Computed values

stannite-type Cu₂ZnSiTe₄, C_Si defect, 1/5 substitution
functional: HSE06
theoretical energy of the lowest unoccupied state relative to the highest occupied state: 0.880 eV